Computed values

formula	space group	theory	calculated band gap with spin-orbit coupling [eV]
Ba₃Ta₂S₇	Cmmm	HSE06 hybrid DFT	0.00
LaY₂Sn₇	Cmmm	r2SCAN meta-GGA	0.00
FePt8Al2	C2/m	r2SCAN meta-GGA	0.00
BaIrAgIn₂	P4/mmm	r2SCAN meta-GGA	0.00
LuAu2In	Fm-3m	r2SCAN meta-GGA	0.00
AuAlSn	C2/m	r2SCAN meta-GGA	0.00
La₈Si₃Te₄S	R3̄m	r2SCAN+rVV10	0.00
SrGa₂Sn₂	I4/mmm	r2SCAN meta-GGA	0.00
La2Rh2Sn	C2/c	r2SCAN meta-GGA	0.00
LaPt₂B	P6₂22	r2SCAN meta-GGA	0.00
BaSrSn₄	F4̄3m	HSE06 hybrid DFT	0.00
La6CoPdPt2	R3	r2SCAN meta-GGA	0.00
YRhPt4	Cmmm	r2SCAN meta-GGA	0.00
MoIrGa	I4mm	r2SCAN meta-GGA	0.00
Ge₃AsTe₆	P2₁/m	HSE06 hybrid DFT	0.00
Ag₂GaTe₃	Cc	HSE06 hybrid DFT	0.00
rhodium diantimonide	Pnnm	r2SCAN meta-GGA	0.00
Pd2TeO6	P42/mnm	HSE06 hybrid DFT	0.00
Mn6SbO12	R-3	r2SCAN+U	0.00
La3Ir4Al7	C2/m	r2SCAN meta-GGA	0.00
BaInSn₆	Amm2	r2SCAN meta-GGA	0.00
Ca₂AuZn₇	P4̄m2	r2SCAN meta-GGA	0.00
Ag2InBi2	P21/m	HSE06 hybrid DFT	0.00
LiCe₃Pa₃S₈	R3̄m	r2SCAN meta-GGA	0.00